Computed values

Within B2GP-PLYP-D3(BJ)//ωB97X-D3(BJ), gaseous SnH3F (name: fluorotrihydridotin) (remark: not checked against measurements) is found to have a vertical ionization energy of 11.92 eV, an adiabatic ionization energy (the cation is rearranged) of 9.08 eV, an adiabatic electron affinity of 0.14 eV and an anion vertical detachment energy of 1.80 eV.

diffusion of the Sc self-interstitial along the Σ11 (113)[1-10] symmetric tilt grain boundary in L12 Al3Sc was studied in PBEsol (remark: not checked against measurements; a path might leave an antisite behind; may depend on the cell's width; the defect's lowest form includes an antisite, and might come apart), where its migration barrier in the easiest direction minus the bulk's equals 0.83 eV and its migration barrier in the easiest direction minus the bulk's, plus the segregation energy equals -1.24 eV.